Task: estimate the HSE06@PBE result for Al₂Ga₃InN₆ (Pm, #6).
Answer: calculated direct band gap 2.670 eV

Task: estimate the GGA-PBEsol result for GeIr₃PtSi₃ (Pm, #6).
Answer: distance from silicon to the closest atom in its first coordination shell 2.393 Å and longest Si–X distance (X = first-shell neighbor) 2.840 Å